{"formula": "WC (tungsten carbide)", "sg": "P-6m2", "case": "interstitial phosphorus (P_{i}), another low-energy configuration, P with 3 neighboring C, 1.68 Å from the closest C site of the perfect crystal", "xc": "DFT (r2SCAN)", "remark": "not checked against measurements; the small cell strains the interstitial, raising its energy", "ZPE-uncorrected site energy measured from the r2SCAN-preferred phosphorus site (coordination of 6 W and 9 C, host carbon displaced off the lattice sites) [eV]": 0.22}